Simulation summary

Ge(111) with a monolayer of H (one on each outermost Ge atom), etch step (*Ge)GeH(OH)2 → *GeH + Ge(OH)2(g) (Ge(OH)2 leaving), 1.25 nm² cell by RPBE//r2SCAN+rVV10 (remark: r2SCAN+rVV10 missed its lab check on desorption) → reaction energy for infinitely separated products 0.15 eV, energy required to desorb the volatile reaction product -0.11 eV
Ru(0001)-p(2×2)-O (θ = 1/4, hcp sites), Cl atom (bonded to W; one of 2 alike) of intact adsorbed WCl5, coverage 0.99 per nm² by RPBE ΔSCF on r2SCAN+rVV10 geometries (remark: its lab check passed, but had no case like this) → Cl 2p3/2 BE (vs. E_F, one-point calibration to experiment) 197.58 eV
the reaction Mo(CO)6(g) + 3 H2O(g) → Mo(s) + 3 CO2(g) + 3 CO(g) + 3 H2(g) by CCSD(T) with measured sublimation enthalpies → change in enthalpy on reaction, ΔH, at 298 K 1.49 eV
(0001)-oriented α-Al2O3 with its surface hydroxylated to 15.3 bridging OH per nm², C atom (in a molecule with no bond to the surface; bonded to 3 H and O; one of 3 alike) of intact adsorbed SiPh(OMe)3, coverage 0.73 per nm² by r2SCAN ΔSCF on r2SCAN+rVV10 geometries (remark: not checked against measurements) → C 1s core-level shift referenced to C with 3 H neighbours and one O neighbour in SiPh(OMe)3 vapour -0.61 eV, initial-state part of the C 1s shift (relative to C bonded to 3 H and O in gaseous SiPh(OMe)3) 0.27 eV, final-state (screening) part of the C 1s shift (relative to C bonded to 3 H and O in gaseous SiPh(OMe)3) -0.88 eV
titanium monosilicide in Pnma, vacancy-mediated migration of rhenium, on Ti's site, paired with a vacancy of Ti, axes b < c < a by PBEsol on r2SCAN geometries (remark: not checked against measurements; activation energies built on it missed their lab check) → activation energy for migration in the [010] direction 3.61 eV, upper limit on the migration energy for diffusion in all three dimensions 3.76 eV, highest transition-state energy among the impurity hops, referenced to the ground-state impurity–vacancy complex 3.61 eV
loss of one H atom from adsorbed Hf(NH3)Br to the Hf/N-terminated HfN(100) surface, leaving Hf(NH2)Br* and H* by RPBE//rev-vdW-DF2 (remark: this method puts whole depositions too far uphill) → ΔE_r (each adsorbed species calculated separately) -1.58 eV
reaction Cu(dmap)* → Cu(CH3N(CH3)CH2C(CH3)O)* + H* on Al/Cu-terminated η2-CuAl(001) (axes b < c < a), dmap: 1-dimethylamino-2-propoxide by RPBE//rev-vdW-DF2 (remark: the barrier may be too low, as DFT didn't follow the whole path) → forward activation barrier from the adsorbed reactant 1.55 eV
bilayer of MoSiGeN4 (N-Si-N-Mo-N-Ge-N from the bottom) on WSi2N4 in AbBcBbA CbBaBbC stacking, sites lettered from the bottom, anions in capitals, strained to a common lattice by optB86b-vdW (remark: not checked against measurements) → ΔE relative to AbBcBbA BaAcAaB stacking 42.88 meV per unit cell, interlayer distance between facing atomic planes 3.118 Å, dipole potential step (upper vacuum relative to lower vacuum) -566.3 mV, interlayer shear phonon frequency with the layers treated as rigid 8.1 cm^-1, LB mode frequency (rigid-layer approximation) 26.9 cm^-1
aqueous half-reaction [As(HPO4)(OH)4]⁻ + 2 e⁻ ⇌ [AsO(PO4)(OH)]³⁻ + 2 H2O, ligand, in any protonation state: phosphate by r2SCAN-D4/SMD//B3LYP-D4 with no outer waters and a literature proton hydration energy (remark: the same calculation in ωB97M-V/SMD missed its lab check; the method's mean absolute error on like measurements is 0.26 V) → standard electrode potential relative to the standard hydrogen electrode (SHE) -0.29 V
molybdenum mononitride in Pnma, V_N–Cl complex, Cl next to 6 Mo and 7 N, including the vacancy's formation, Cl taken from Cl2 gas, removed N referred to the pure element by DFT (r2SCAN) (remark: not checked against measurements; the defect's cell may have distorted, which slightly raises its energy) → dissolution energy neglecting zero-point vibrations 3.66 eV, E_sol (with ZPE) 3.71 eV
elemental silicon, O_i–Pt_Si, in its lowest form at each charge by DD-r2SCAN → relaxation volume at charge +1, Fermi level at the top of the valence band 10.7 Å3, defect relaxation volume in charge state +1 at E_F = E_CBM 8.0 Å3, minimum dE_f/dε over defect orientations for biaxial tensile strain in the (001) plane, q = +1, E_F at the VBM -116 meV/%, max. slope of formation energy vs. (001) biaxial tensile strain across orientational variants of the defect, q = +1, E_F = VBM -19 meV/%, strain sensitivity of the defect formation energy under [110] uniaxial tensile stress, signed minimum over orientations (q = +1, Fermi level at VBM) -119 meV/%, maximum strain derivative of the defect formation energy over orientations, uniaxial tension along [110], charge state +1, Fermi level at the VBM 45 meV/%
freestanding HfO2 membrane with (-111) faces and 6 cation layers, derived from the monoclinic P21/c polymorph, with 2 H2O taken up on each face, doped with 1 La for Hf and 1 interstitial H per 44 Å² cell, dopants in the middle layers by r2SCAN+rVV10 (remark: not checked against measurements; sensitive to the arrangement of H; the k-mesh can miss a band edge) → ionization energy of the surface with the higher vacuum level 6.59 eV, E_vac − E_VBM at the surface with the lower E_vac 5.93 eV, E_vac − E_CBM at the surface with the higher vacuum level 2.43 eV, E_EA on the low-vacuum-level side of the slab 1.77 eV, theoretical band gap (counting any surface states) 4.15 eV
baddeleyite (zirconium oxide), Ti_Zr–F_O, charge 0, spin 1/2, on the O site with 3 Zr at a mean 2.09 Å, about C1 symmetry, nucleus: Zr with 7 O at 2.07 to 2.26 Å, 3.41 Å from the atom with the most spin by PBEsol on HSE06 geometries (remark: hardly checked against measurements for such a metal; the isotropic part lacks core polarization) → ⁹¹Zr anisotropic hyperfine coupling constant b (A∥ = a + 2b) 0.04 MHz
4H-carborundum in P6_3mc, Be_C, 4H polytype, charge +4, on the C site with 4 Si at 1.89 Å by DFT (r2SCAN) (remark: such values missed their lab check) → initial-state contribution to the C 1s XPS binding-energy shift from the pristine crystal, averaged over 3 atoms 2.3 Å from the defect centre 2.59 eV, initial-state contribution to the C 1s XPS binding-energy shift from the pristine crystal, averaged over 3 atoms 3.2 Å from the defect centre 1.74 eV, initial-state contribution to the C 1s XPS binding-energy shift from the pristine crystal, averaged over 2 atoms 3.9 Å from the defect centre 1.71 eV
rutile TiO2 in P42/mnm, Ru on Ti's site, charge 0, spin 1, about D2h symmetry, nucleus: Ti with 6 O at 1.91 to 1.99 Å, 2.93 Å from the atom with the most spin, mean of 2 alike by PBEsol on HSE06 geometries (remark: hardly checked against measurements for such a metal) → ⁴⁷Ti isotropic hyperfine coupling constant 0.23 MHz, ⁴⁷Ti anisotropic hyperfine coupling b (A∥ = a + 2b) -0.15 MHz
IGZO in R3m, Re_In, ordered model, charge +1, 3 unpaired electrons, no free-carrier scattering, 1e20 defects/cm³, averaged over directions by PBEsol (partly with r2SCAN force constants) + T-matrix and Boltzmann transport (remark: the same calculation in r2SCAN missed its lab check on dopants that give free carriers; the defect's scattering is probably a little low; leaves out scattering by the defect's spin or reorientation; the real, disordered material conducts heat much less well) → LTC at room temperature with the defect modelled solely by changes in interatomic force constants 21.3 W m-1 K-1
amorphous 3:2:1 indium-gallium-zinc oxide, O atom (bonded to 2 In and 1 Ga; 2.80 Å from the defect) at an O vacancy (charge 0; the missing O was bonded to 3 In; nearest metals In at 1.7 Å, In at 2.0 Å, In at 2.3 Å, Ga at 3.0 Å and Ga at 3.5 Å) by HSE06 on r2SCAN geometries (remark: such values missed their lab check; a learned potential made the glass) → ¹⁷O QCC (C_Q) 5.12 MHz
Ti diffusion along the coincidence interface of Ru(0001) with Ta-terminated WC-type TaN(0001), matched at 16:13 surface cells, rotated by 13.9°, TaN strained by 2.2% and 2.2% by DFT-PBEsol (remark: the same calculation in r2SCAN missed its lab check; an idealized interface) → relative energy of substitutional Ti, referenced to the most stable Ti state there 0.00 eV, energy of the Ti–vacancy pair on the Ru lattice sites above the Ti ground-state configuration there 1.51 eV
reaction AlI3* → AlI2* + I* on Al-terminated θ-CuAl2(001) precovered with 2.2 dmap per nm², 1.83 nm² cell, dmap: 1-dimethylamino-2-propoxide by RPBE//rev-vdW-DF2 (remark: the surface itself rearranges; any barrier to entering the layer is left out) → transition-state energy referenced to the vapour-phase reactant -0.08 eV
the reaction Zr(MeCp)2* → Zr(MeCp)* + (MeCp)* on Si-terminated ZrSi2(021) (axes c < a < b) by optB88-vdW//rev-vdW-DF2 (remark: this method puts whole depositions too far uphill) → ΔE_r (each adsorbed species calculated separately) -0.28 eV
Sn_In-H complex near the a-HfO2/a-In2O3 interface, 3.0 Å into the amorphous In2O3 from interface 1 by HISS (remark: one site in one model; includes a wider rearrangement of the stack; its depth differs with its charge; not checked against measurements) → binding energy of H relative to a free H atom (positive if bound), charge state +3 before and after binding 3.63 eV
monoclinic HfO2 in P21/c, Sc on Hf's site next to Ta on Hf's site, charge +1, spin 1/2, about C1 symmetry, nucleus: O with 3 Hf at 2.04 to 2.15 Å, 2.76 Å from the atom with the most spin by DD-PBE0 on HSE06 geometries → isotropic hyperfine interaction with the oxygen-17 nucleus -8.28 MHz, ¹⁷O anisotropic hfi parameter (A∥ − a)/2 -9.72 MHz, eQV_zz/h at the ¹⁷O nucleus -1.24 MHz, Voronoi atomic spin population ρ 0.056 electrons
SiO2(101) (α-cristobalite, single SiOH: 4.9 nm⁻²), Si atom (in H3O2Si; bonded to 2 H and O, and to O of the surface) of the adsorbed product of the step O-SiH3* + H2O2 → O-SiH2(OOH)* + H2 (earlier: SiH3(NiPr2) binds at O-H and loses NiPr2 as HNiPr2), coverage 0.61 per nm² by HSE06 ΔSCF on r2SCAN+rVV10 geometries (remark: not checked against measurements; the product may have lower forms) → Si 2p3/2 core-electron binding energy shift (ΔCEBE) relative to Si attached to 3 H and N in an isolated SiH3(NiPr2) molecule 1.41 eV
bare hexagonal La2O3(0001) surface, N atom (bonded to 2 C and Hf) of intact adsorbed Hf(NMe2)4, coverage 0.83 per nm² by r2SCAN on r2SCAN+rVV10 geometries → atoms-in-molecules (AIM) charge on N in the ground state -1.27 e
reaction Ni(CO)4* → Ni(CO)3* + CO* on Ni-terminated δ-Ni2Si(100) (axes b < a < c) precovered with 5.7 CH3 per nm², 1.05 nm² cell by RPBE//rev-vdW-DF2 (remark: the layer rearranges into a higher form than its reference, and a lower one may exist; the saddle is mainly another motion than the bond's breaking) → transition-state energy referenced to the vapour-phase reactant 0.66 eV
amorphous In2O3, In atom (bonded to 6 O; to 5 O without the defect; 2.61 Å from the defect) at an O vacancy holding two H (charge +2; as one H on metal and a hydroxyl; the missing O was bonded to 4 In; nearest metals In at 2.1 Å, In at 2.1 Å, In at 2.4 Å, In at 2.6 Å and In at 3.5 Å) by HSE06 on r2SCAN geometries (remark: such values missed their lab check, which had only other elements; a learned potential made the glass) → ¹¹⁵In NMR quadrupolar coupling parameter C_Q -301 MHz
rhombohedral LN in R3c, Sc_Li by DFT (r2SCAN) → nearest-neighbor Sc-O distance (charge state +2) 2.05 Å, Sc off-site displacement, q = +2 0.04 Å
a 4-layer stack of GaS in AbbA BaaB AbbA BaaB stacking, sites lettered from the bottom, anions in capitals by r2SCAN+rVV10 → vdW gap d_vdW between layers 1 and 2 from the bottom (atomic plane to atomic plane) 3.203 Å, vdW gap d_vdW between layers 2 and 3 from the bottom (atomic plane to atomic plane) 3.197 Å, vdW gap d_vdW between layers 3 and 4 from the bottom (atomic plane to atomic plane) 3.203 Å
clean Si0.5Ge0.5(100)-p(2×2) with asymmetric dimers after uptake of 9.8 H/nm², 1.23 nm² cell by rev-vdW-DF2//r2SCAN+rVV10 (remark: a rebuilt layer, which a real surface needn't reach; one random arrangement of the alloy; r2SCAN+rVV10 missed its lab check on level shifts) → modification-induced vacuum level shift, measured against the potential deep inside the slab -0.18 eV
the aqueous equilibrium [Ce(H2O)8]³⁺ + C4H2O4²⁻ ⇌ [Ce(C4H2O4)(H2O)8]⁺, ligand, in any protonation state: maleate by r2SCAN-D4/SMD//B3LYP-D4 with 12 explicit outer waters (remark: the same calculation in ωB97M-V/SMD missed its lab check; the method's mean absolute error on like measurements is 2.9 log units; Ce's f orbital was held fixed, which can move it by several kJ/mol) → log10 of the complex formation constant at 25 °C 4.4
tungsten monocarbide in P-6m2, Bi_W, rich limits set by the pure elements or spontaneous vacancies, ignoring other compounds by optB86b-vdW on r2SCAN geometries (remark: not checked against measurements) → Bi impurity formation energy in the W-rich limit, referenced to bulk Bi 8.20 eV, Bi impurity formation energy in the C-rich limit, referenced to bulk Bi 7.71 eV
a single Sb adatom at an A step (with a square microfacet) of Au(111) by transition-state theory on RPBE with r2SCAN+rVV10's prefactor (remark: the same calculation in r2SCAN+rVV10 missed its lab check on barriers; the prefactor is assumed, and may be tenfold off) → single-path rate of adatom descent at the step via atomic exchange at 25 °C 3.1e+10 s⁻¹, single-path rate of adatom descent at the step via atomic exchange at 100 °C 7.5e+10 s⁻¹